Task: estimate the HISS result for InAs [P6₃/mmc].
Answer: average DOS within approximately ±0.4 eV of the Fermi level 0.302 states/eV per atom and highest zone-center phonon frequency of the computed cell 171.0 cm⁻¹

Task: estimate the PBEsol+SOC result for Cu₃Ti [P4/mmm] (remark: doubtful).
Answer: average DOS within approximately ±0.4 eV of the Fermi level 1.343 states/eV per atom, maximum atom-resolved spin moment 0.507 Bohr magnetons and largest absolute orbital contribution to an atom's magnetic moment 0.004 Bohr magnetons